Formula & Case & Method & Remark & Result \\
\hline
phosphosilicate glass with one P to eight Si (modelled as Si32P4O74) & reaction P-O + CH3OH → P-OCH3 + H-O of one molecule with one P-O bond, at one 1.59 Å bond picked for a low transition state, with the attacked P bonded to 4 O, and the leaving O to 1 P and 1 Si at an angle of 136° to the bond, at the transition state & r²SCAN+rVV10 & the glass is a bond-switching model; the highest of 2 saddles; the H passes by way of another atom; a higher saddle may lie on the way & q_Bader(attacked P) 3.73 e; atoms-in-molecules (AIM) net charge of the leaving oxygen -1.59 e; Bader charge q of the O from the incoming molecule -1.23 e; Bader charge of the transferred hydrogen 0.62 e \\
a Si dangling bond (backed by three C) near the interface of nitrided SiO2 on the polar faces of 4H-SiC & 0.7 Å into the 4H-SiC from interface 1, the Si face, (0001), of 4H-SiC against nitrided SiO2, total charge 0, reaction: Si• + HCl → Si-Cl + H & r²SCAN + harmonic transition-state theory & one path at one site in one model; only H's modes are counted, with one too many at the saddle; no tunnelling; not checked against measurements & kf,H/kf,D at 125 °C 1.8; kf,H/kf,D at 400 °C 1.3; KIE (kH/kD) of the reverse reaction at 125 °C 0.7; KIE (kH/kD) of the reverse reaction at 400 °C 0.9 \\
amorphous In-Ga-Zn-O (In:Ga:Zn = 1:1:4) & O atom (of a hydroxyl; neighbours Zn at 1.99 Å (which has 4 O), Ga at 2.01 Å (4 O), Zn at 2.25 Å (4 O); H at 0.992 Å; 0.99 Å from the defect) at interstitial H (charge +1; as a hydroxyl; nearest metals Zn at 2.4 Å, Ga at 2.4 Å, Zn at 2.6 Å, In at 2.7 Å and Ga at 3.3 Å) & LAK ΔSCF on r²SCAN geometries & a learned potential made the glass; includes a lasting rearrangement of the glass; without the cell's charged background, about 0.2 eV higher per unit of positive charge & O 1s chemical shift in binding energy, referenced to the average of all O sites in the defect-free film 1.73 eV \\
a single Bi adatom at an A step (with a square microfacet) of Ru(0001) & - & transition-state theory on RPBE with PBEsol's prefactor & the same calculation in r2SCAN+rVV10 missed its lab check on barriers & hop frequency per pathway along the bottom of the step at 25 °C 130000 s⁻¹; hop frequency per pathway along the bottom of the step at 100 °C 3.6e+06 s⁻¹; hop frequency per pathway along the bottom of the step at 250 °C 1.6e+08 s⁻¹; hop frequency per pathway along the bottom of the step at 400 °C 1.3e+09 s⁻¹ \\